Computed values

Calculations on Ta4MoWCo2 in P4/mmm with PBE yield a DOS within ~0.2 eV of E<sub>F</sub> of 0.616 states/eV per atom, a spin polarization around the Fermi energy of 49.82 % and a largest local magnetic moment (spin contribution) of 1.086 μB.

With LDA, we obtain for a freestanding sheet of niobium(IV) telluride a DOS within ~0.2 eV of E<sub>F</sub> of 0.717 states/eV per atom.

Calculations on rock-salt VO in Fm-3m with LDA yield a DOS within ~0.2 eV of E<sub>F</sub> of 1.149 states/eV per atom and an average electron speed at the Fermi level of 4.487 10⁵ m/s.

With r²SCAN, we obtain for Ta2Nb3C5 in Immm (+0.75% uniaxial strain along [100]) a DOS within ~0.2 eV of E<sub>F</sub> of 0.333 states/eV per atom, a strain energy per atom of 0.993 meV per atom and an axial stress under uniaxial loading (tensile positive) of 3.909 GPa.

Calculations on Ga<sub>2</sub>Ag<sub>3</sub>Co<sub>3</sub> in Pmmm with PBE yield a DOS within ~0.2 eV of E<sub>F</sub> of 0.821 states/eV per atom, a spin polarization around the Fermi energy of -50.55 % and a largest local magnetic moment (spin contribution) of 1.606 μB.

Calculations on TiLa<sub>3</sub>O<sub>6</sub> in P-62m with SCAN yield a DOS within ~0.2 eV of E<sub>F</sub> of 0.398 states/eV per atom, a spin polarization around the Fermi energy of 80.25 % and a largest local magnetic moment (spin contribution) of 0.505 μB.

Calculations on NbLiS<sub>3</sub> in R-3c (at 16 GPa) with PBEsol (remark: doubtful) yield a DOS within ~0.2 eV of E<sub>F</sub> of 0.107 states/eV per atom.

With PBE, we obtain for MnP-type vanadium monoarsenide a DOS within ~0.2 eV of E<sub>F</sub> of 0.612 states/eV per atom.

Calculations on BN in P-6m2 with r²SCAN yield a DOS within ~0.2 eV of E<sub>F</sub> of 0.207 states/eV per atom and an average electron speed at the Fermi level of 9.066 10⁵ m/s.

With r²SCAN, we obtain for fluorite-type Ga<sub>2</sub>Au a DOS within ~0.2 eV of E<sub>F</sub> of 0.289 states/eV per atom and an average electron speed at the Fermi level of 11.71 10⁵ m/s.

Calculations on In<sub>4</sub>Cu in I4/mmm with PBE yield a DOS within ~0.2 eV of E<sub>F</sub> of 0.405 states/eV per atom, a Hill-averaged shear modulus G<sub>H</sub> of 3.05 GPa, a Hill-averaged Young's modulus of 8.93 GPa, a second-order elastic constant C<sub>11</sub> of 55.68 GPa, a second-order elastic constant C<sub>12</sub> of 29.78 GPa and a second-order elastic constant C<sub>13</sub> of 38.15 GPa.

With optB88-vdW, we obtain for VTaS<sub>5</sub> in Pmm2 (+0.75% shear strain between [100] and [010]) a DOS within ~0.2 eV of E<sub>F</sub> of 0.282 states/eV per atom, a strain energy per atom of 0.092 meV per atom and a shear stress τ of 0.162 GPa.